Calculated properties

With LDA, we obtain for Ti substituting for V in AlB2-type VB2 (space group P6/mmm) (1 in 8) (remark: doubtful: it includes the strain energy of another functional's geometry) a substitution energy of -1.0 eV.
With PBE, we obtain for a (0001)-oriented beta-germanium nitride surface (6.2 Å film) (remark: doubtful: it includes the strain energy of another functional's geometry) a specific surface energy of 1.9 J/m2.
With PBE, we obtain for the (010) face of monoclinic copper indium telluride (CuInTe2) (space group C2/m) (6.2 Å film) a workfunction of 4.5 eV.
With PBE+rVV10L, we obtain for trigonal Ge2SbScSe5 (space group P3m1) a directionally averaged hole effective mass (harmonic mean) of 0.939 mₑ.